Simulation summary

Compound, Symmetry, Functional, Average volume per atom [Å³/atom]
Ba3Sb2B4Se10, C2, r2SCAN+rVV10, 27.6
TiMn2GaN, P4/mmm, r2SCAN meta-GGA, 13.0